Compound  Symmetry  System  Functional  Remark  Result
AlClF2 adsorbed on Al/Co-terminated CoAl(110)  -  -  detailed balance with unit sticking on optB88-vdW//rev-vdW-DF2  the same calculation in rev-vdW-DF2 missed its lab check on binding energies  log10 k<sub>des</sub>(200 °C) in s⁻¹ -3.7; log10 k<sub>des</sub>(300 °C) in s⁻¹ -0.1; log10 k<sub>des</sub>(400 °C) in s⁻¹ 2.4
wurtzite Al<sub>0.75</sub>Sc<sub>0.25</sub>N with 2.08% Zn and 2.08% Si on the cation sublattice  -  σ = 0, single SQS configuration, Al<sub>34</sub>Sc<sub>12</sub>SiZnN<sub>48</sub>  r2SCAN+rVV10  this method missed its lab check  ε∞ (E ⊥ c) 4.83; electronic dielectric constant along [0001] 5.04
clean Si(001)-2×1, with one Sn atom in the nearest like top site that isn't bonded to the site  -  reaction SiH4(g) → SiH3* + H* (dissociative adsorption) at the two atoms of one dimer (bare Si and bare Si), 2.36 nm² cell  transition-state theory on HSE06-D3(BJ)//r2SCAN+rVV10  r2SCAN+rVV10 missed its lab check on barriers  log10 of the rate constant in s⁻¹ from the adsorbed state at 800 °C 10.7; log10 of the rate constant in s⁻¹ from the adsorbed state at 1000 °C 10.9
slab model of the monoclinic ZrO<sub>2</sub> (111) surface (P21/c, free-standing, 8 cation layers)  -  bare surfaces  one-shot HSE06 on r2SCAN+rVV10 orbitals and geometries  not checked against measurements; the k-mesh can miss a band edge  mean ionization potential (IP) of the top and bottom surfaces 7.86 eV; depth of the conduction band minimum below the vacuum level, averaged over both faces 2.58 eV; calculated VBM–CBM gap (counting any surface states) 5.3 eV
the reaction Rh(acac)2* + H* → Rh(acac)* + Hacac* on Rh(111)  -  Hacac: acetylacetone (enol), acac: acetylacetonate  RPBE//rev-vdW-DF2  only an estimate, as no saddle converged  E<sub>act</sub> vs. separately adsorbed reactants 1.09 eV
gas-phase oxidative addition Ir(hfac)(CO) + NH3 → IrH(hfac)(NH2)(CO)  -  hfac: hexafluoroacetylacetonate  ωB97X-D3(BJ)  a species has a lower, rearranged form  Hirshfeld charge at the Ir center of the product 0.26 e
interstitial O at the coincidence interface of C54 TiSi2(001) with Ru(0001)  -  one solute atom per 0.79 nm², matched at 1:3 surface cells, rotated by 29.9°, Ru strained by 2% and 1.4%, with a the shortest axis and c the longest  DFT (PBEsol)  the same calculation in r2SCAN missed its lab check; an idealized interface, with no sites tried inside the Ru; the conductor would break within itself first  Rice-Wang embrittlement energy per solute atom, signed negative for embrittlers and positive for cohesion enhancers, solute ending up on the Ru fracture surface -1.57 eV
amorphous SiO2 with 4.1 OH per nm², carrying the product of O-H* + Mo(cht)(CO)3 → O-Mo(CO)3(cht·H)*  -  reaction Mo(CO)3(cht·H)* + H2 → Mo(CO)2(cht·H)(H2)* + CO, 1.45 nm² surface unit cell, gas-phase pressure of 10 Pa  transition-state theory on r2SCAN+rVV10  not checked against measurements; from a constrained structure, not a true saddle; one patch of a glass that a learned potential made; the slab has a lower form; with estimated vibrations  log10 of the prefactor of the reaction from the adsorbed state in s⁻¹ at 250 °C 10.5; log10[k(250 °C)/s⁻¹] for the adsorbed precursor state reacting -1.9
β-N<sub>4</sub>Si<sub>3</sub>  P6<sub>3</sub>/m  substitutional C on the N site (C<sub>N</sub>), q = 0, C3h  PBEsol at r2SCAN's lattice  -  interatomic distance d_C–Si from the defect C, averaged over 3 adjacent Si atoms 1.804 Å
hydroxylated m-HfO<sub>2</sub>(-111) surface (OH coverage: 2.3 nm⁻² terminal, 2.3 nm⁻² bridging)  -  band of the umbrella of CH3 bonded to N (2 modes per cell) at the reacting site after the step O-H* + SiMe2(NMe2)2 → O-SiMe2(NMe2)* + HNMe2, 1.3 nm² surface cell  DFT (PBEsol)  not checked against measurements; the product may have lower forms  IR intensity per cell with the field normal to the surface 0.8 km/mol
Si<sub>2</sub>Ti  Fddd  substitutional W on the Si site (W<sub>Si</sub>), axes labelled so that c > b > a  PBEsol + defect scattering theory  not checked against measurements  direction-averaged residual resistivity per atomic percent in the dilute limit 28.1 μΩ cm per at.%
a-In–Ga–Zn–O with cation ratio In:Ga:Zn = 1:1:4  -  O atom (bonded to 2 In and 2 Zn; 3.09 Å from the defect) at an O vacancy holding one H (charge -1; as H on metal; the missing O was bonded to 1 In and 2 Zn; nearest metals Zn at 1.9 Å, Zn at 1.9 Å, In at 2.5 Å, Zn at 3.0 Å and Ga at 3.1 Å)  LAK on r2SCAN geometries  such values missed their lab check; a learned potential made the glass; metals trap two of the electrons, and in HSE06 such forms are almost never as stable as charge +1; includes a lasting rearrangement of the glass  ¹⁷O C_Q 2.11 MHz
aqueous cleavage of the Si-Si bond of SiH2(OH)-SiH2BH3⁻ (a cluster model of boron-doped silicon) by water  -  3 additional explicit water molecules, pure water, direct pathway without an adduct  LC-ωPBE-D3(BJ)/SMD//B3LYP-D4  this method missed its lab check  ΔG<sub>RC</sub> relative to isolated reactants (T = 25 °C) 18.4 kJ/mol; ΔG‡ relative to separated reactants (Si-O forming, Si-Si breaking, 4 H transfers, 25 °C) 188.8 kJ/mol; free energy of the product complex with respect to the isolated reactants at 25 °C -80.2 kJ/mol
Rh(CH3NC(CH2)NCH3) adsorbed on Si-terminated MnP-type RhSi(011) (axes b < a < c)  -  -  rev-vdW-DF2  -  nearest surface Si distance from adsorbate Rh 2.24 Å; minimum Rh(ads)-Rh(surf) bond distance 2.70 Å; nearest surface Si distance from adsorbate C 1.98 Å; nearest surface Si distance from adsorbate N 1.79 Å; length of the C–C bond in the adsorbed state 1.49 Å; longest C–N bond in the adsorbed species 1.47 Å
fcc Ir(110) with 15.1 O atoms per nm², deposited at random and annealed  -  mean of 2 samples, 125 Å² surface cell  r2SCAN + Boltzmann transport  this method missed its lab check  drift-momentum loss fraction 1 − p on electron scattering (specular = 0) 0.909; resistivity size-effect coefficient per surface, Δρ × t, thick-film limit, average over current directions 6.35 μΩ cm nm; (ρ<sub>film</sub> − ρ<sub>0</sub>)·t/2 for a thick film with two identical surfaces, j ∥ [1-10] 5.02 μΩ cm nm; (ρ<sub>film</sub> − ρ<sub>0</sub>)·t/2 for a thick film with two identical surfaces, j ∥ [001] 7.67 μΩ cm nm
Pca2₁ ZrO<sub>2</sub> with an uncompensated oxygen-vacancy concentration of 1.56% of the O sublattice  -  Zr<sub>32</sub>O<sub>63</sub> supercell, -2% biaxial strain in the (001) film plane  r2SCAN+rVV10  -  cell volume per cation 32.95 Å3; average anion off-centering along the polar direction, relative to the fluorite sites 0.313 Å; average biaxial film stress σ<sub>f</sub> (compressive negative) -9.7 GPa
MoO<sub>2</sub>Br* dissociation to MoO<sub>2</sub>* + Br* over the hexagonal MoSi<sub>2</sub>(10-11) surface with Si termination  -  -  harmonic transition-state theory on r2SCAN+rVV10//rev-vdW-DF2  the same calculation in rev-vdW-DF2 missed its lab check on barriers; the surface itself rearranges  log10 of the backward rate constant in site⁻¹ s⁻¹ at 300 °C and unit coverages 6.5
isolated system of one neutral strontium atom and one neutral ruthenium atom  -  lowest state found, referenced to the free atoms  scalar-relativistic ωB97M-V  not checked against measurements  interaction energy at a separation of 1.4 Å 26.15 eV; interaction energy at a separation of 1.5 Å 15.25 eV; interaction energy at a separation of 1.6 Å 8.461 eV; interaction energy at a separation of 1.8 Å 2.056 eV; interaction energy at a separation of 2 Å 0.076 eV; interaction energy at a separation of 2.2 Å -0.569 eV
polar o-ZrO<sub>2</sub> co-doped with cation-site Ta (3.12%) and anion-site N (1.56%)  -  σ = 0, single SQS configuration, Zr<sub>31</sub>TaO<sub>63</sub>N  DFT (PBEsol)  not checked against measurements  lattice constant a 5.254 Å; unit-cell parameter b 5.045 Å; c lattice parameter 5.069 Å
Si(111):H with one H on every top-layer Si atom, after uptake of 0.9 HCl per nm²  -  removal of one surface atom as SiCl(g), 1.15 nm² supercell  r2SCAN+rVV10  not checked against measurements; a rebuilt layer, which a real surface needn't reach; an upper bound  energy required for removal at the least strongly held site found, any ligands being taken from the surface 6.39 eV
SiMe4 adsorbed on bare Cu2O(111)  -  coverage 0.81 per nm², intact  r2SCAN+rVV10  -  surface deformation energy 0.24 eV; adsorbate distortion energy 0.11 eV; interaction energy of the deformed adsorbate and surface -1.16 eV; adsorption energy contribution from nonlocal vdW correlation -0.37 eV
amorphous In-Ga-Zn oxide (In:Ga:Zn = 3:1:2)  -  O atom (of a hydroxyl; neighbours Zn at 1.94 Å (which has 4 O), Zn at 2.11 Å (4 O), In at 2.30 Å (6 O); H at 0.975 Å; 0.98 Å from the defect) at interstitial H (charge +1; as a hydroxyl; nearest metals Zn at 2.3 Å, Zn at 2.5 Å, Zn at 2.5 Å, In at 2.6 Å and In at 2.7 Å)  HSE06 on r2SCAN geometries  such values missed their lab check; a learned potential made the glass  ¹⁷O C_Q -5.29 MHz; electric field gradient asymmetry parameter 0.52
gas-phase dissociative electron attachment e⁻ + CH2C≡CH → CH2C + CH⁻  -  parent molecule: propargyl radical  ωB97M-V//ωB97X-D3(BJ)  not checked against measurements  0 K thermochemical limit for the reaction 5.39 eV
Pbcn Hf<sub>0.5</sub>Zr<sub>0.5</sub>O<sub>2</sub> (011) slab in vacuum (12 cation layers)  -  indices defined for lattice constants 4.9, 5.7, 5.2 Å, hafnium and zirconium occupying alternate planes, nothing adsorbed  r2SCAN+rVV10  not checked against measurements  average bond length of 2-fold coordinated O at the surface with the lower vacuum level 1.98 Å; mean Bader partial charge of O with cation coordination number 2 at the lower-vacuum-level termination -1.25 e; average bond length of 3-fold coordinated O at the surface with the lower vacuum level 2.07 Å; mean Bader partial charge of O with cation coordination number 3 at the lower-vacuum-level termination -1.32 e